- a free-standing (100) film of 5 cation layers cut from body-centred tetragonal (P42/mnm) ZnO, indexed on a 5.5 × 5.5 × 3.3 Å cell, bare: r²SCAN+rVV10 (remark: not checked against measurements) surface stress component parallel to the 3.25 Å lattice vector (positive = tensile) -1.02 N/m, surface stress in the in-plane direction orthogonal to the 3.25 Å edge of the surface cell (positive values tensile) -1.25 N/m, shear surface stress along the 3.25 Å cell edge (absolute value) 0.00 N/m